Computed values

Q: What does r²SCAN give for RuCuAl2 (P4/mmm)?
A: The volume is 13.1 Å³/atom.

Task: estimate the r²SCAN result for N₁₀Nb₃Ti₅ (Amm2, orthorhombic).
Answer: volume 10.6 Å³/atom